Computed values

Calculations on S diffusion in the Rh bulk with PBEsol (remark: the same calculation in r2SCAN missed its lab check) yield an energy of substitutional S relative to the lowest-energy S configuration there of 0.00 eV, a ΔE(S_Rh–V_Rh) vs. the lowest-energy S configuration there of 1.40 eV and a relative energy of the S interstitial or interstitialcy, referenced to the most stable S state there of 1.03 eV.
With transition-state theory with Eckart tunneling on ωB97M-V//ωB97X-D3(BJ), we obtain for the reaction of SiBr4 with CH3CH2OH to form SiBr3OCH2CH3 and HBr in the gas phase (remark: this method missed its lab check on rates; part of the path wasn't followed, so the barrier may be higher) a common logarithm of the limiting high-pressure reaction probability per collision at 100 °C of -12.7, a common logarithm of the limiting high-pressure reaction probability per collision at 200 °C of -11.3, a common logarithm of the limiting high-pressure reaction probability per collision at 300 °C of -10.3 and a common logarithm of the limiting high-pressure reaction probability per collision at 400 °C of -9.6.
With DD-PBE0 on HSE06 geometries, we obtain for C on B's site next to Mg on B's site in h-BN (P63/mmc) (at the measured lattice, charge -1, spin 1/2, about C1 symmetry, nucleus: B with 3 N at 1.38 to 1.51 Å, 2.59 Å from the atom with the most spin) (remark: this charge is never the stable one) an a_iso(¹¹B) of 2.99 MHz, a b(¹¹B) (A∥ = a + 2b) of 1.94 MHz, a C_Q(¹¹B) of 3.38 MHz and a spin density integrated over the atom's Voronoi cell of 0.035 electrons.
Calculations on an O atom (bonded to 2 In and 1 Ga; 3.51 Å from the defect) at an O vacancy with one H 3.7 Å away (charge -1; as H on metal; the missing O was bonded to 2 In and 1 Ga; the metals nearest to the vacant site are In at 2.0 Å, In at 2.0 Å, In at 3.4 Å, In at 3.4 Å and In at 3.5 Å) in amorphous indium gallium oxide with an atomic In:Ga ratio of 3:1 with r²SCAN (remark: such values missed their lab check; a learned potential made the glass; metals trap two of the electrons, and in HSE06 such forms are almost never as stable as charge +1) yield a ¹⁷O quadrupole coupling C_Q (eQV_zz/h) of 5.04 MHz and a quadrupolar asymmetry parameter η_Q of 0.29.
Calculations on an m-HfO2 (-111) slab in vacuum (P21/c, 6 cation layers) (2 H2O adsorbed per face, 2 Al for Hf and 1 O vacancy per 44 Å² cell, dopants in the middle layers) with PBEsol on r2SCAN+rVV10 geometries (remark: not checked against measurements) yield an energy of solution with corundum consumed and monoclinic HfO2 released of 1.431 eV per Al.
With r2SCAN+rVV10, we obtain for the etch step I2(g) → I (held as an anion, near the surface but with no covalent bond to it) + I (on a further Si), with the surface's Si-Si parted, and Si-H formed (the first reaction of I2 near the Si-Si back bond of (*Si)SiI3; once the site has reacted with 2 HI) on Si(100)-(2×1):H with one H per dimer atom (1.18 nm² supercell) (remark: the saddle covers only part of the step) a Δμ_z per cell (TS − initial surface, z pointing out of the surface) of -0.76 e Å.
Calculations on a C atom (in C7H12HfN; bonded to H, 2 C and Hf; one of 5 alike) of the adsorbed product of the step O-Hf(C5H5)(NMe2)2* + H2 → O-HfH(C5H5)(NMe2)* + HNMe2 (earlier: HfCp(NMe2)3 binds at O-H and loses NMe2 as HNMe2) on α-cristobalite SiO2(101) with 4.9 single silanols per nm² (coverage 0.61 per nm²) with PBEsol ΔSCF on r2SCAN+rVV10 geometries (remark: not checked against measurements; the product may have lower forms) yield a C 1s CLS (zero at C attached to H, 2 C and Hf in gas-phase Hf(C5H5)(NMe2)3) of 0.35 eV.
With r²SCAN, we obtain for a Bi-for-Si substitution (Bi_Si) in TiSi2 (Fddd, No. 70) a q_Bader(Bi) of -0.43 e, a local magnetic moment on Bi of 0 μB, a relaxation volume of 14.3 Å^3, a d_min(Bi-Ti) of 2.65 angstrom and a d_min(Bi-Si) of 2.74 angstrom.
Calculations on CaTiO3 perovskite (1 In replacing Ti, 1 H interstitial, 8-f.u. cell) (relaxed to zero stress, lowest-energy configuration sampled, SG P1) with r2SCAN+rVV10 (remark: not checked against measurements) yield a maximum O displacement from the ideal position of 0.69 angstrom, an average bond length d_av of H of 0.986 angstrom, a d_min of H bonds of 0.986 angstrom and a CN_eff(H) of 1.
Calculations on a Si-for-Al substitution (Si_Al) in sapphire (Al2O3) (total magnetic moment 1 μB for q = -2 and 0 μB for q = -3) with HSE06 (remark: one vibration describes it poorly; such barriers missed their lab check, and real ones can be far lower) yield a classical electron-capture energy barrier from the crossing of the configuration-coordinate curves, initial charge -2 of 0.58 eV and a Marcus barrier for electron capture in charge state -2 of 0.40 eV.
Calculations on an O atom (bonded to 3 Ga at 1.82 to 1.96 Å) in amorphous Ga-Zn oxide (Ga:Zn = 2:1) (defect-free, quenched sample 3) with HSE06 on r2SCAN geometries (remark: such values missed their lab check; a learned potential made the glass) yield a ¹⁷O quadrupole coupling C_Q (eQV_zz/h) of 3.77 MHz.
Calculations on the reaction SiH4* → SiH3* + H* on Ni/Si-terminated NiSi(111) precovered with 1.3 iPr-amd per nm² (1.54 nm² cell, iPr-amd: N,N'-diisopropylacetamidinate) with harmonic transition-state theory on r2SCAN+rVV10//rev-vdW-DF2 (remark: the same calculation in rev-vdW-DF2 missed its lab check on clean surfaces' barriers; an adsorbed state may be short-lived; no saddle was found on the path) yield a base-10 logarithm of the forward reaction rate constant in s⁻¹ at 200 °C of 13.0, a base-10 logarithm of the forward reaction rate constant in s⁻¹ at 300 °C of 13.1 and a base-10 logarithm of the forward reaction rate constant in s⁻¹ at 400 °C of 12.8.
With PBEsol on rescaled r2SCAN geometries, we obtain for a free-standing (001) nanofilm (thickness 2.83 nm) of Os2Al3 (I4/mmm, No. 139) (20-atomic-layer slab, both surfaces Al-terminated, unrelaxed spacing of 1.26 Å to the subsurface Os layer, T = 300 K, transport along [010]) (remark: not checked against measurements) a ballistic electrical conductance per unit width with a rigid -0.2 eV shift of the Fermi level of 27.9 G₀/nm, a ballistic electrical conductance per unit width with a rigid -0.1 eV shift of the Fermi level of 22.7 G₀/nm, a ballistic electrical conductance per unit width with a rigid +0.1 eV shift of the Fermi level of 17.5 G₀/nm and a ballistic electrical conductance per unit width with a rigid +0.2 eV shift of the Fermi level of 15.6 G₀/nm.
With r²SCAN, we obtain for oxygen on the sulfur sublattice at the Zn-core 30° Shockley partial dislocation in ZnS (F-43m, No. 216) (Burgers vector 1/6⟨112⟩, line along ⟨110⟩, glide plane (111), core structure: glide set, unreconstructed, one defect per 15.2 Å of line) (remark: this method missed its lab check in Si) a defect–dislocation interaction energy, attraction counted as positive, Fermi energy 0.99 eV above the valence band edge of 0.32 eV and a defect–dislocation interaction energy, attraction counted as positive, Fermi energy 1.88 eV above the valence band edge of 0.48 eV.
Calculations on the aqueous cleavage of the Si-N bond of Si(NH2)(OH)2-N(SiH3)2 (a cluster model of silicon nitride) by the HO2⁻ anion with its O-O bond intact (associative pathway, 3 additional explicit waters, etchant concentration 1 mol/L) with PBE0-D3(BJ)/SMD//B3LYP-D4 (remark: this method missed its lab check) yield a Gibbs free energy of the reactant complex relative to the separated reactants at 25 °C of -17.2 kJ/mol, a free energy of the Si–O bond-forming transition state TS1 relative to the isolated reactants at 25 °C of 41.8 kJ/mol, a relative free energy ΔG of the adduct IM1 at 25 °C (separated reactants taken as zero) of 21.4 kJ/mol, a Gibbs free energy of the second transition state (H transfer) relative to the separated reactants at 25 °C of 28.8 kJ/mol, a relative free energy at 25 °C of the adduct formed as the second intermediate, with the sum of the isolated reactants set to zero of 12.9 kJ/mol and a free energy of the Si–O bond-forming transition state TS3 relative to the isolated reactants at 25 °C of 44.9 kJ/mol.
Calculations on a single Cl adatom on bare rutile TiO2(110) with r2SCAN+rVV10 (remark: this method missed its lab check on barriers; the search for paths was incomplete; may depend on the cell and k-mesh; depends on the slab's thickness) yield a minimum activation energy for surface diffusion by hopping of 0.185 eV and a hopping barrier in the direction with the second-lowest diffusion barrier of 0.905 eV.
Calculations on the product complex of the gas-phase ligand exchange MoO2(acac)2 + SiH2Cl2 → MoO2(acac)Cl + SiH2ClOC(CH3)(CHC(CH3)(O)) (singlet; acac: acetylacetonate) with PW6B95-D3(BJ)//ωB97X-D3(BJ) (remark: not checked against measurements) yield a relative enthalpy at 298 K (vs. separated reactants) of -42.1 kJ/mol.
Calculations on a Ru-for-Si substitution (Ru_Si) in IrSi (Pnma, No. 62) (chemical potentials bounded by the elemental phases or spontaneous vacancy formation, competing compounds not considered) with r²SCAN (remark: not checked against measurements) yield a dissolution energy of Ru from bulk Ru (Ir-rich) of 2.15 eV and a dissolution energy of Ru from bulk Ru (Si-rich) of 3.61 eV.
Calculations on the reaction Cu(hfac)(vtms)(g) + 2 Al(CH3)3(g) → CuAl(s) + Al(hfac)(CH3)2(g) + vtms(g) + 1/2 CH3CCH(g) + 5/2 CH4(g) (hfac: hexafluoroacetylacetonate, vtms: vinyltrimethylsilane, SiC5H12) with RPBE//rev-vdW-DF2 (remark: this method missed its lab check, putting depositions too far uphill) yield a reaction energy from total electronic energies of -2.55 eV, a ΔG at 200 °C with each gas at 1 bar of -3.45 eV, a ΔG at 300 °C with each gas at 1 bar of -3.64 eV and a ΔG at 400 °C with each gas at 1 bar of -3.82 eV.
Calculations on a free-standing (100) nanofilm (thickness 1.35 nm) of HfN (Fm-3m, No. 225) (6-layer slab) with RPBE on rescaled r2SCAN geometries (remark: this method missed its lab check on elements' work functions) yield an electron work function of 2.08 eV.
With rev-vdW-DF2//r2SCAN+rVV10, we obtain for the ligand transfer Cl* + Zn(CH3)2 → CH3* + ZnCl(CH3), which hands CH3 to a top Hf atom (originally bonded to 4 O and 3 Cl) on HfO2(-111) (monoclinic, chlorinated surface, 9.2 Cl/nm²) (surface unit cell of 1.31 nm²) (remark: not checked against measurements; a far lower form of the product probably exists; includes the strain of a crowded layer) an E(adsorbed products) − E(separated reactants) of 0.62 eV.
Calculations on the reaction Zn* + 2 Cl* + 2 HI(g) → Zn vacancy + ZnI2(g) + 2 HCl(g) at a top Zn atom (originally bonded to 4 Cl) on δ-ZnCl2(100) (1.82 nm² cell) with HSE06-D3(BJ)//r2SCAN+rVV10 (remark: r2SCAN+rVV10 missed its lab check on which materials etch) yield an overall ΔE per removed atom of 2.02 eV.
Calculations on an H atom (neighbours Ga at 1.54 Å (which has 3 O); nearest O at 2.56 and 2.59 Å) at an O vacancy holding one H (charge -1; as H on metal; the missing O was bonded to 1 In and 2 Ga; nearest metals Ga at 1.7 Å, In at 1.8 Å, Ga at 2.1 Å, Ga at 3.0 Å and Ga at 3.5 Å) in amorphous oxide with a metal composition of In:Ga:Zn = 2:3:1 with r²SCAN (remark: such values missed their lab check, which had only other elements; a learned potential made the glass; the structure isn't a minimum in HSE06; metals trap two of the electrons, and in HSE06 such forms are almost never as stable as charge +1; includes a lasting rearrangement of the glass) yield a ²H QCC (C_Q) of 0.083 MHz and a quadrupolar asymmetry parameter η_Q of 0.03.
With ωB97M-V//ωB97X-D3(BJ), we obtain for gaseous Cr(CO)4(NMe3) (name: tetracarbonyl(trimethylamine)chromium) (remark: not checked against measurements; the double hybrid and the other functionals disagree) an IE_v of 6.99 eV.
With optB88-vdW//rev-vdW-DF2, we obtain for AlH(CH3) adsorbed on Al/Rh-terminated RhAl(110) precovered with 3.0 CH2CHCH2 per nm² (1.01 nm² cell) (remark: the same calculation in rev-vdW-DF2 missed its lab check on clean surfaces) a formation energy from bulk Al and gaseous CH4 of -1.14 eV.
Calculations on the reaction Al(CH3)3(g) + NH2* → NH(Al(CH3)2)* + CH4(g) (exchange with a surface group; the two bonds swap partners) at a surface Al atom on otherwise unpassivated AlN(10-10) surface (co-adsorbed H on an adjacent N, slab supercell with 1.23 nm² surface area per side) with r2SCAN+rVV10 yield a d(Al–N) at the TS (bond formed) of 1.87 angstrom, a d(C–H) at the TS (bond formed) of 1.40 angstrom, a R(Al-C) in the transition-state geometry, bond broken of 2.20 angstrom, a R(N-H) in the transition-state geometry, bond broken of 1.39 angstrom and a lower bound on the size of the imaginary frequency along the reaction coordinate at the TS of 1358 cm^-1.
Calculations on a Ga atom (with a share of the trapped electrons; neighbours O at 1.88, 1.91 and 1.92 Å; nearest metal Zn at 2.58 Å; 1.63 Å from the defect) at an O vacancy with one H 2.2 Å away (charge -1; as H on metal; the missing O was bonded to 2 Ga and 1 Zn; the metals nearest to the vacant site are Ga at 1.6 Å, Zn at 1.7 Å, Ga at 2.7 Å, Zn at 3.1 Å and Zn at 3.2 Å) in amorphous oxide with a metal composition of In:Ga:Zn = 1:1:2 with r²SCAN (remark: such values missed their lab check; a learned potential made the glass; metals trap two of the electrons, and in HSE06 such forms are almost never as stable as charge +1; includes a lasting rearrangement of the glass) yield a ⁷¹Ga NMR quadrupolar coupling parameter C_Q of -19.8 MHz and a quadrupolar asymmetry parameter η_Q of 0.53.
With HSE06 on r2SCAN geometries, we obtain for an In atom (bonded to 6 O; 2.76 Å from the defect) at interstitial H (charge +1; as a hydroxyl; nearest metals Zn at 2.3 Å, Zn at 2.5 Å, In at 2.8 Å, In at 2.8 Å and In at 3.0 Å) in amorphous In-Zn oxide (In:Zn = 1:3) (remark: such values missed their lab check, which had only other elements; a learned potential made the glass; includes a lasting rearrangement of the glass) a ¹¹⁵In C_Q of 29 MHz.
With harmonic transition-state theory on r2SCAN+rVV10//rev-vdW-DF2, we obtain for the dissociation of adsorbed CH3CH(CH3)OH into adsorbed CH3CH(CH3)O and H on Mo(110) with 1.7 preadsorbed ethylbenzene molecules per nm² (1.75 nm² cell, PhEt: ethylbenzene) (remark: the same calculation in rev-vdW-DF2 missed its lab check on clean surfaces' barriers; the search may have missed a lower arrangement of the layer; may be too fast, as any rise to the separated fragments isn't counted) a base-10 logarithm of the forward reaction rate constant in s⁻¹ at 200 °C of 12.0, a base-10 logarithm of the forward reaction rate constant in s⁻¹ at 300 °C of 12.2 and a base-10 logarithm of the forward reaction rate constant in s⁻¹ at 400 °C of 12.4.
Calculations on an F atom (in F5Mo; bonded to Mo; F-Mo 1.85 Å) of reacted MoF6 (split into F5Mo (on O and Sn) and F (on Sn)) on bare (110) surface of rutile SnO2 (0.78 nm⁻² coverage) with PBEsol ΔSCF on r2SCAN+rVV10 geometries (remark: its lab check passed, but had no case like this; other products may be lower; less sure, as electrons probably drifted into a level that the hole pulls down) yield a F 1s core-level binding energy (CLBE, from the surface's pre-adsorption vacuum level, aligned to one measured peak) of 691.04 eV.
With RPBE on rescaled r2SCAN geometries, we obtain for O diffusing interstitially in RuTi (Pm-3m, No. 221) (remark: not checked against measurements) an activation barrier for 3D migration neglecting zero-point vibrational energy of 1.59 eV and a ZPE-corrected 3D migration barrier (ZPE from r2SCAN) of 1.59 eV.
With r²SCAN, we obtain for an In atom (bonded to 6 O; to 5 O without the defect; 2.49 Å from the defect) at interstitial H (charge -1; as a hydroxyl; nearest metals Zn at 2.3 Å, In at 2.5 Å, Zn at 2.5 Å, Zn at 2.7 Å and In at 3.0 Å) in amorphous indium zinc oxide with an atomic In:Zn ratio of 1:1 (remark: not checked against measurements; a learned potential made the glass; it may ionize in a larger cell; metals trap two of the electrons, and in HSE06 such forms are almost never as stable as charge +1; includes a lasting rearrangement of the glass; without the cell's charged background, about 0.2 eV higher per unit of positive charge; with the core hole its sign may differ) an initial-state indium 1s core-electron binding energy minus its mean value in the film without defects of 0.11 eV and an initial-state In 1s core-level shift (CLS) from the same atom's binding energy in the pristine structure of -0.05 eV.